Q: What does HSE06 give for IrCo3Si4 [No. 146] (+1.5% shear strain between [0001] and [1-100]) (remark: doubtful: the step to a band edge, which was taken from another method's bands, may not hold here)?
A: The theoretical electronic band gap is 0.15 eV.

Task: estimate the LDA result for Sr2PbTi3O9 [P4/mmm].
Answer: theoretical electronic band gap 1.77 eV

Task: estimate the HSE06@PBE result for CaBe2As2 [P-3m1].
Answer: theoretical electronic band gap 1.37 eV

Task: estimate the HSE06@PBE result for Al2PAs [No. 156] (at 0.5 GPa).
Answer: theoretical electronic band gap 2.31 eV

In experiments on GeBi2Te4 (R-3m) at ambient pressure, the band gap is 0.23 eV.
Q: What does HSE06 give for GeBi2Te4 [No. 166] (at 4.5 GPa)?
A: The theoretical electronic band gap is 0.58 eV.

When HfSiO4 (amorphous) at ambient pressure is measured, the band gap is 6.0 eV.
Q: What does LDA give for HfSiO4 [No. 113] (at 10 GPa)?
A: The theoretical electronic band gap is 3.05 eV.

Task: estimate the HSE06 result for HfZrO4 [Pc] (-0.5% biaxial strain in the (001) plane).
Answer: theoretical electronic band gap 5.74 eV

Q: What does PBEsol give for AgNbS3 [No. 148] (R3 order with 38% unlike pairs)?
A: The theoretical electronic band gap is 0.00 eV.

Task: estimate the HSE06 result for AuO4I [I-42m].
Answer: theoretical electronic band gap 0.00 eV

Q: What does HSE06 give for Ga3AlB2N6 [No. 8]?
A: The theoretical electronic band gap is 4.09 eV.

In experiments on WO3 (phase not stated), the band gap is 2.6 eV (direct).
Q: What does PBEsol give for tetragonal WO3 [No. 129]?
A: The theoretical electronic band gap is 0.53 eV.

Q: What does BLYP give for CoRh4Al5 [P4/m]?
A: The theoretical electronic band gap is 0.00 eV.